First-principles data

Cd2Zn6S6TeSe (Pm), +1% biaxial strain in the (100) plane / PBEsol / hole mass (harmonic mean over directions): 0.293 m_e / energy relative to the unstrained cell: 1.403 meV/atom / mean in-plane stress, positive in tension: 1.160 GPa